DFT results

When F at the Σ5 symmetric tilt grain boundary on the (310) plane with [001] tilt axis in fcc Al (one solute per 1.01 nm² of GB, occupying the most loosely packed Al site) is calculated with r²SCAN (remark: this method missed its lab check; the solute relaxes over 1 Å off that site), the segregation energy from its most stable form, off the lattice sites beside an empty Al site, in bulk Al (negative if bound) is -0.63 eV.